With PBEsol+U+SOC, we obtain for orthorhombic U₃O₈ (uranous-uranic oxide) in Cmmm (started as C222) (remark: doubtful: it includes the strain energy of another functional's geometry) a ΔE relative to Cmmm of -0.86 meV/atom.